Compound  Space group  Functional  Result
Si₁₆BC₁₄N  P1  r2SCAN  density ρ 3.20 g/cm^3; energy above the convex hull of competing phases 50 meV atom⁻¹; atomization energy per atom 6.31 eV per atom
TaV₃O₄(PO₄)₄  I4  r2SCAN+U  density ρ 4.03 g/cm^3
Mn5Fe3Si16  Cm  r2SCAN  density ρ 4.87 g/cm^3; energy above the convex hull of competing phases 23 meV atom⁻¹; atomization energy per atom 4.60 eV per atom
Sc3Au3Sb4  I-43d  r2SCAN  density ρ 9.01 g/cm^3; energy above the convex hull of competing phases 47 meV atom⁻¹; atomization energy per atom 3.94 eV per atom